{"compound": "WS2", "space_group": "R-3m", "method": "optB88-vdW", "near-Fermi-level density of states (DOS, window half-width ≈ 0.2 eV) [states/eV per atom]": 0.399, "mean Fermi speed [10⁵ m/s]": 4.389}
{"compound": "Al₅Co₂Ru₃", "space_group": "P4/mmm", "method": "HISS", "near-Fermi-level density of states (DOS, window half-width ≈ 0.2 eV) [states/eV per atom]": 0.287}
{"compound": "1T-titanium(IV) telluride", "system": "+3% shear strain between [1-100] and [0001]", "method": "r²SCAN+D3(BJ)", "near-Fermi-level density of states (DOS, window half-width ≈ 0.2 eV) [states/eV per atom]": 0.427, "mean Fermi speed [10⁵ m/s]": 4.003, "energy relative to the unstrained structure [meV per atom]": 1.166, "τ_shear [GPa]": 0.463}
{"compound": "ordered Hf₀.₁₂₅Ti₀.₁₂₅Zr₀.₇₅", "space_group": "Cmmm", "method": "DFT-r2SCAN", "near-Fermi-level density of states (DOS, window half-width ≈ 0.2 eV) [states/eV per atom]": 1.527}
{"compound": "BaLaMg₂", "space_group": "P4/mmm", "method": "LDA+SOC", "near-Fermi-level density of states (DOS, window half-width ≈ 0.2 eV) [states/eV per atom]": 1.070, "mean Fermi speed [10⁵ m/s]": 2.848}
{"compound": "SeTi₂", "space_group": "P6₃/mmc", "system": "-3.6% biaxial strain in the (0001) plane, other dimensions held", "method": "WC", "near-Fermi-level density of states (DOS, window half-width ≈ 0.2 eV) [states/eV per atom]": 0.532}
{"compound": "As₂Sc₃", "space_group": "R3̄m", "method": "DFT (LDA)", "near-Fermi-level density of states (DOS, window half-width ≈ 0.2 eV) [states/eV per atom]": 0.821}
{"compound": "infinite-layer CuO₂Sr", "space_group": "P4/mmm", "system": "+3.6% uniaxial strain along [110], other dimensions held", "method": "HISS", "near-Fermi-level density of states (DOS, window half-width ≈ 0.2 eV) [states/eV per atom]": 0.140}
{"compound": "HfMoGe2", "space_group": "Imm2", "method": "DFT (LDA)", "near-Fermi-level density of states (DOS, window half-width ≈ 0.2 eV) [states/eV per atom]": 0.873, "mean Fermi speed [10⁵ m/s]": 2.372}
{"compound": "B₂Ir₂LaN", "space_group": "I4/mmm", "system": "+1.6% uniaxial strain along [001]", "method": "HSE03", "near-Fermi-level density of states (DOS, window half-width ≈ 0.2 eV) [states/eV per atom]": 0.124, "energy relative to the unstrained structure [meV per atom]": 2.583, "axial stress under uniaxial loading (tensile positive) [GPa]": 4.098}
{"compound": "AlLaZn₃", "space_group": "I4mm", "method": "r²SCAN+SOC", "near-Fermi-level density of states (DOS, window half-width ≈ 0.2 eV) [states/eV per atom]": 0.399}
{"compound": "GeHfTi", "space_group": "P4/nmm", "method": "r²SCAN+rVV10", "remark": "doubtful: the average over energy may be far from the value at the Fermi level itself, and can even change the other way", "near-Fermi-level density of states (DOS, window half-width ≈ 0.2 eV) [states/eV per atom]": 0.772}
{"compound": "Ni3Ge", "space_group": "P63/mmc", "system": "+1.2% uniaxial strain along [1-100]", "method": "DFT-r2SCAN", "near-Fermi-level density of states (DOS, window half-width ≈ 0.2 eV) [states/eV per atom]": 0.653, "energy relative to the unstrained structure [meV per atom]": 1.137, "axial stress under uniaxial loading (tensile positive) [GPa]": 2.802}
{"compound": "PbSiSn₈", "space_group": "I4̄", "method": "WC", "near-Fermi-level density of states (DOS, window half-width ≈ 0.2 eV) [states/eV per atom]": 0.069}
{"compound": "NiRu₂Sc₃", "space_group": "Cmmm", "method": "r²SCAN-L", "near-Fermi-level density of states (DOS, window half-width ≈ 0.2 eV) [states/eV per atom]": 0.467}
{"compound": "A15 GeV₃", "space_group": "Pm3̄n", "method": "rev-vdW-DF2", "near-Fermi-level density of states (DOS, window half-width ≈ 0.2 eV) [states/eV per atom]": 1.596}